We ran r2SCAN with HSE06 band edges on N at the S position in SrB2S4 (space group P2_1/c) (at (0.47, 0.2, 0.06), Wyckoff 4e, for the growth condition that minimizes the defect's E_f) and found that its midgap formation energy is 1.45 eV.

When the C–Al complex (C_O–Al_Zr) in baddeleyite (zirconium(IV) oxide) is calculated with PBE0 (remark: the host may rearrange around Al_Zr–C_O(+5); Al_Zr–C_O(+5) may not be converged; C_O(+6) may not be converged), the Eb (> 0 is attractive) for Al_Zr′ + C_O•••••• → (Al_Zr–C_O)••••• is 2.76 eV.

We ran HSE06 on the Sn–Ba complex (Sn_Hf–Ba_Hf) in monoclinic hafnium(IV) oxide (remark: some electrons of Ba_Hf–Sn_Hf(-4) may be the host's own; the host may rearrange around Ba_Hf–Sn_Hf(-4); shallow levels aren't counted) and found that its lower limit of the stable charge-state range is -4 e.

When a S-on-Ga antisite defect in chalcopyrite silver gallium disulfide (space group I-42d) is calculated with r2SCAN with HSE06 band edges, the E_ZPL (electron capture, initial charge 0) is 1.14 eV, the dFC (electron capture, initial charge state 0) is 0.17 eV, the average phonon energy for electron capture in charge state 0 is 30 meV, the classical electron capture barrier ΔEb (initial charge 0) is 1.43 eV, the luminescence peak if a centre of charge 0 captures an electron radiatively is 0.97 eV and the full width at half maximum of the emission band at 300 K for electron capture at charge 0 is 0.23 eV.

When a C self-interstitial in T2-Al2MgC2 is calculated with r2SCAN with HSE06 band edges, the transition level ε(2+/1+) measured from the VBM is 0.71 eV, the transition level ε(2+/1+) measured down from the CBM is 1.79 eV, the transition level ε(1+/0) measured from the VBM is 1.05 eV, the transition level ε(1+/0) measured down from the CBM is 1.44 eV, the transition level ε(0/1-) measured from the VBM is 1.58 eV and the transition level ε(0/1-) measured down from the CBM is 0.92 eV.

When an As self-interstitial in CuCaAs (space group P6_3/mmc) is calculated with r2SCAN with HSE06 band edges (remark: further charges may be stable), the number of singly occupied orbitals in the -1 charge state is 0.00 and the number of singly occupied orbitals in the -2 charge state is 1.

We ran r2SCAN+rVV10 on the (10-1) surface of C5H3ClCuNS (space group P21/c) (ending in H over SCl, H and C, from the bulk band edges) and found that its EA is 3.21 eV.

When a Hf vacancy in ordered Hf0.75Zr0.25O2 (space group P1) (at (0, 0.5, 0.44), Wyckoff 1a) is calculated with r2SCAN with HSE06 band edges, the number of singly occupied orbitals in the +2 charge state is 0.00, the number of singly occupied orbitals in the +1 charge state is 1, the number of singly occupied orbitals in the 0 charge state is 0.00, the number of singly occupied orbitals in the -1 charge state is 1, the number of singly occupied orbitals in the -2 charge state is 0.00 and the number of singly occupied orbitals in the -4 charge state is 0.00.

When a neutral Y vacancy in C15 Ir2Y (space group Fd-3m) (Y-rich limit) is calculated with r²SCAN, the energy of formation with atoms fixed at their unrelaxed positions is 4.38 eV and the net moment change is 0.0 μB.

When Zr at the Lu position in strontium lutetium oxide (space group Pnma) (4c position, (x, y, z) = (0.08, 0.25, 0.89), growth chemical potentials minimizing the defect's E_form) is calculated with r2SCAN with HSE06 band edges (remark: further charges may be stable), the midgap formation energy is -1.33 eV.

When a Sb-on-Ga antisite defect in ordered GaSb0.125As0.875 (space group F-43m) (at (0.62, 0.62, 0.62) on a 16e lattice site) is calculated with DD-RSH-CAM (remark: further charges may be stable), the spectral width of the emission at T = 300 K (h⁺ capture, initial q = +1) is 0.24 eV.

We ran r2SCAN+U on a RuNiSrO6(021) slab (space group C2) (top layer 2 O, then Ru and, on the other side, top layer O, then O and Ni) and found that its avg. surface energy γs is 0.74 J/m2 and its isotropic part of the mean tensile surface stress is 0.2 N/m.

When a SnPd3Mg2(0001) slab (space group P-3m1) (top layer Mg, then Pd and Mg) is calculated with r²SCAN, the work function Φ is 3.42 eV.

When a SnCdCu2Se2S2(100) slab (space group Fmm2) (top layer Cu2Se2, then CdSnS2, from the bulk band edges) is calculated with r²SCAN, the ionization potential is 5.60 eV.

When a GdTlTe2(10-17) slab (space group R-3m) (top layer a half-occupied layer of Tl, then Te) is calculated with r2SCAN+rVV10, the m_loc of the uppermost Gd sites is 7.03 μB.

We ran HSE06 on interstitial Nb in Au3NbTe4 (space group P-43m) and found that its transition level ε(2+/1+) measured from the VBM is 0.16 eV, its transition level ε(2+/1+) measured down from the CBM is 1.42 eV, its transition level ε(1+/0) measured from the VBM is 1.09 eV, its transition level ε(1+/0) measured down from the CBM is 0.49 eV, its transition level ε(0/1-) measured from the VBM is 1.27 eV and its transition level ε(0/1-) measured down from the CBM is 0.31 eV.

We ran HSE06 on the (001) surface of InGaAlSb3 (space group Imm2) (ending in In over Sb and Al, from the bulk band edges) and found that its ionization potential is 4.15 eV.

When O on Br's site in Cu3P4S3Br3 (space group Pnma) (site 8d at 0.2 0.05 0.84) is calculated with r2SCAN with HSE06 band edges, the transition level ε(1+/0) measured from the VBM is 0.34 eV, the transition level ε(1+/0) measured down from the CBM is 2.37 eV, the transition level ε(0/1-) measured from the VBM is 1.27 eV and the transition level ε(0/1-) measured down from the CBM is 1.44 eV.

We ran r2SCAN with HSE06 band edges on an interstitial H atom in ZnCa2N2 (space group I4/mmm) and found that its transition level ε(1+/1-) measured from the VBM is 1.13 eV and its transition level ε(1+/1-) measured down from the CBM is 0.52 eV.

We ran r2SCAN with HSE06 band edges on an interstitial H atom in Al4SiO8 (space group C2/m) and found that its transition level ε(1+/1-) measured from the VBM is 4.19 eV and its transition level ε(1+/1-) measured down from the CBM is 2.44 eV.

We ran r²SCAN on Pt_i diffusion in yttrium sesquioxide (space group Ia-3) (bixbyite, +2 charge state) and found that its energy barrier for three-dimensional migration is 1.35 eV.

When Al at the Zn position in ZnLa2BaS5 (space group I4/mcm) is calculated with r2SCAN with HSE06 band edges, the transition level ε(1+/0) measured from the VBM is 2.32 eV and the transition level ε(1+/0) measured down from the CBM is 0.02 eV.

We ran r²SCAN on a calcium magnesium nitride(10-11) slab (space group P-3m1) (top layer Mg, then N) and found that its unoccupied surface-state depth (Ec − Ess) is 1.02 eV and its isotropic surface stress f (tensile positive) is 2.0 N/m.

When a Sn4Au4Sr3(010) slab (space group Immm) (top layer Sn4Au4Sr3, then Sn4Au4Sr3) is calculated with r²SCAN, the specific surface energy is 0.71 J/m2.